| Compound | Symmetry | Functional | Formation energy [eV per atom] |
|---|---|---|---|
| Cr2CsFeO8 | No. 147 | r2SCAN+U | -1.82 |
| CaScMg6 | P4/mmm | r²SCAN | -0.01 |